Calculations on CsFe2GeI8 (space group P1, triclinic) with r2SCAN+U+rVV10 yield a 5p-projected electron count per Cs site in the occupied bands of 6.0, a mean energy of the filled cesium 5p states measured from the valence band edge of -7.75 eV, a 3d-projected electron count per Fe site in the occupied bands of 6.2, a mean energy of the filled iron 3d states measured from the valence band edge of -4.85 eV, a 4s-projected electron count per Ge site in the occupied bands of 1.9 and a mean energy of the filled germanium 4s states measured from the valence band edge of -6.49 eV.